DFT results

Within PBEsol, MnPtGa2 [Fm-3m] (on the lattice of MnCoGa2) is found to have a magnetic moment of 0.00 Bohr magnetons per atom. Within HSE06, Mn2STe [P-6m2] (+3.6% shear strain between [11-20] and [0001]) is found to have a magnetic moment of 0.00 Bohr magnetons per atom. Within rev-vdW-DF2, PtReSe4 [P3m1] (at 1.5 GPa) is found to have a magnetic moment of 0.15 Bohr magnetons per atom. Within PBE, Cr3Fe3Bi2 [P-6m2] is found to have a magnetic moment of 0.91 Bohr magnetons per atom.